Simulation summary

pristine NiSi(010) in the Pnma setting with b as the smallest lattice parameter, surface Ni atom (bonded to 5 Si, and to Ta of the adsorbate; level with the adsorbate-free surface's top heavy atom) beside intact adsorbed TaCl5, θ = 0.89 nm⁻² by r2SCAN ΔSCF on r2SCAN+rVV10 geometries (remark: its lab check passed, but had no case like this; the thin slab distorts; the surface is metastable, as it has a lower form; at best metastable, as a reacted form is lower) -> Ni 2p3/2 binding energy shift relative to the substrate peak -0.13 eV, initial-state term of ΔE_B(Ni 2p3/2) relative to the substrate line -0.04 eV, relaxation contribution to the Ni 2p3/2 chemical shift with respect to the substrate peak -0.09 eV